Computed values

| crystal | theory | result |
|---|---|---|
| P42/nmc ZrO2(100) on P42/mnm MgF2(100), fit 2 | r2SCAN+rVV10 with HSE06 band edges | valence offset (film less substrate) 2.51 eV; conduction offset (film less substrate) -1.43 eV |
| tetragonal CdSiAs2(101)/orthorhombic PdSe2(001) interface | r2SCAN+rVV10 with HSE06 band edges | valence offset (film less substrate) -0.149 eV |
| F-43m ZnTe(110) on Pnma Sr3SiO(100) | r2SCAN+rVV10 with HSE06 band edges | valence offset (film less substrate) -1.09 eV; conduction offset (film less substrate) 0.261 eV |
| rhombohedral MgPSe3(0001)/rhombohedral Al4C3(0001) interface | r2SCAN+rVV10 with HSE06 band edges | valence offset (film less substrate) -1.99 eV; conduction offset (film less substrate) -1.13 eV |